First-principles data

| compound | case | theory | remark | result |
|---|---|---|---|---|
| amorphous Al2O3 with 7.2 OH per nm² | reaction Mo(NMe2)4 → Mo(NMe2)3* + NMe2* (with one of the surface's OH pulled off it and onto the Mo in the product's settled form, so that the unit has no bond to the surface; Mo(NMe2)4 = tetrakis(dimethylamido)molybdenum), 1.11 nm² cell, gas at 10 Pa | transition-state theory on optB88-vdW//r2SCAN+rVV10 | r2SCAN+rVV10 missed its lab check on sticking probabilities; a higher saddle may lie on the way; a lower, reacted state exists; a product has no bond to the surface, and might desorb; a structure isn't fully relaxed; crowded by its periodic images; one patch of a glass that a learned potential made; other bonds change too; the product can fall back, so it assumes a further step that takes 1 s; the slab has a lower form; with estimated vibrations | log10 of the net rate per site in s⁻¹, ignoring competing reactions (150 °C) -9.6; log10 of the net rate per site in s⁻¹, ignoring competing reactions (250 °C) -11.2; log10 of the net rate per site in s⁻¹, ignoring competing reactions (350 °C) -12.4; log10 of the net rate per site in s⁻¹, ignoring competing reactions (450 °C) -13.2 |
| amorphous In-Ga-Zn-O (In:Ga:Zn = 3:1:2) | Zn atom (neighbours O at 1.92, 2.00, 2.05 and 2.05 Å; H at 1.90 Å; nearest metal Ga at 3.00 Å; 1.9 Å from the defect) at interstitial H (charge 0; as H on metal; nearest metals Zn at 1.9 Å, In at 2.1 Å, In at 2.4 Å, Zn at 2.8 Å and In at 3.3 Å) | LAK on r2SCAN geometries | a learned potential made the glass; the structure isn't a minimum in HSE06; this form is never the stable one in HSE06 | net s spin on the atom (in its PAW sphere) -0.007 electrons; net p spin on the atom (in its PAW sphere) -0.009 electrons; net d spin on the atom (in its PAW sphere) 0.059 electrons |
| Si(110), with one H on each top Si atom | etch step (*Si)(*SiH)2SiH + HF(g) + HF(g) → (*Si)(*SiH)2SiF + HF(g) + H2(g) (HF replacing H, with a second HF as the proton's relay), 1.25 nm² cell | RPBE//r2SCAN+rVV10 | r2SCAN+rVV10 missed its lab check on barriers | activation barrier (from the adsorbed state) 1.41 eV; transition-state energy (relative to the separated reactants) 1.26 eV; reverse barrier (from the adsorbed products) 2.19 eV |
| amorphous In-Ga-Zn-O (In:Ga:Zn = 2:3:1) | H atom (neighbours Ga at 1.54 Å (which has 3 O), Ga at 1.92 Å (4 O); nearest O at 2.38 and 2.50 Å) at interstitial H (charge -1; as H on metal; nearest metals Ga at 1.5 Å, Ga at 1.9 Å, Ga at 3.1 Å, Ga at 3.6 Å and In at 3.8 Å) | HSE06 on r2SCAN geometries | such values missed their lab check, which had only other elements; a learned potential made the glass; usually not the lowest form at this charge; includes a lasting rearrangement of the glass | quadrupole coupling C_Q of ²H 0.097 MHz; field-gradient asymmetry η 0.17 |